First-principles data

Task: estimate the DFT-PBEsol result for CsHS [P2_1/m] (-0.5% biaxial strain in the (010) plane) (remark: without LO-TO splitting).
Answer: top optical phonon 2571 cm-1

Q: What does B3PW91 give for MgCd3S4 [P-43m]?
A: The calculated band gap is 2.99 eV.

Task: estimate the r2SCAN+rVV10 result for Sn3CdO4 [Amm2] (on the lattice of Sn3ZnO4).
Answer: density of states within about 0.2 eV of the Fermi level 0.033 states/eV per atom

Task: estimate the MS1 result for NaInGa2S4 [I4/m].
Answer: mean electron mass 0.55 m_e

Q: What does HSE12s give for MgCaGe2P4 [I-4]?
A: The calculated smallest direct gap is 1.613 eV.

Task: estimate the r2SCAN0 result for MgBeZn2S4 [R3m].
Answer: calculated band gap 4.93 eV

Task: estimate the SevenNet-l3i5 (machine-learned potential) result for KInO2 [R-3m].
Answer: volume 15.1 Å³/atom

Q: What does PET-OMAD-S (machine-learned potential) give for Cd3BeS3Te [R3m]?
A: The energy of formation is -0.59 eV/atom.